Simulation summary

r2SCAN run on film of Ru2Si on cadmium selenide (10-10) finished: interfacial energy per unit area (γ_int) = 1.36 J/m²
r²SCAN with HSE06 band edges run on film of hafnium monosilicide on indium phosphide (001) (remark: this method failed a lab check: a barrier's change between two contacts on one III–V crystal; this method failed a lab check: a barrier's change between two nitrides or other such compounds on Si or Ge) finished: φBn = 0.138 eV, φBp = 1.20 eV
r²SCAN+rVV10 with HSE06 band edges run on I4/mmm MoSi2(001) on F-43m SiC(110) (remark: this method failed a lab check: a barrier's change between two metals on one substrate) finished: φBn = 0.793 eV, φBp = 1.43 eV; vs observed: MoSi2 on SiC (6H): Schottky barrier for electrons 1 eV ((000-1) face, n-type, C-face, as-deposited sputtered contact)
r2SCAN run on film of Ru2Si on indium phosphide (110) finished: interfacial energy per unit area (γ_int) = 0.943 J/m²